Within PBE, In₃Al₃As₃Bi₂Sb (space group Cm) is found to have a volume of 30.7 Å³/atom. Within PBE, Hf₃GeO₈ (space group P4/mmm) is found to have a lattice constant a of 3.570 Å, a lattice constant c of 10.09 Å, a density of 9.503 g/cm³ and a mean distance to the nearest neighbour of 2.179 Å. Within PBEsol, KLiTe₂ (space group P6₃/mmc) is found to have a lowest optical phonon at the zone centre (negative if imaginary) of -37.73 cm⁻¹. Within PBEsol, Ba₂TiRuO₆ (space group P4/mmm) (biaxially strained by -1.5% in the (001) plane, cell otherwise fixed) is found to have a mean distance to the nearest neighbour of 2.117 Å, a shortest distance from Ti to its first shell of neighbours of 1.952 Å and a longest distance from Ti to its first shell of neighbours of 1.971 Å. Within PBEsol, MnFe₂Pd₄Ni₅ (space group Pmm2) ((001) biaxial strain, ε = -2%) is found to have a lattice constant a of 3.561 Å, a lattice constant b of 3.597 Å, a lattice constant c of 11.30 Å, a density of 10.16 g/cm³, a mean distance to the nearest neighbour of 2.530 Å and a shortest distance from Ni to its first shell of neighbours of 2.525 Å. Within PBEsol, HgAgO (space group F4̄3m) is found to have a density of states within about 0.2 eV of the Fermi level of 0.260 states/eV per atom and a mean Fermi velocity of 6.394 10⁵ m/s. InSc₃N₄ (space group P4/mmm) was studied in PET-OMat-S (machine-learned potential), where its shear modulus (Hill average) equals 124.7 GPa, its Young's modulus (Hill average) equals 304.6 GPa, its elastic constant C11 equals 376.9 GPa, its elastic constant C12 equals 68.18 GPa, its elastic constant C13 equals 112.4 GPa and its elastic constant C33 equals 302.2 GPa. AgCuAl (space group I4mm) was studied in PET-OMAD-S (machine-learned potential) (remark: without LO-TO splitting), where its top optical phonon equals 256 cm-1.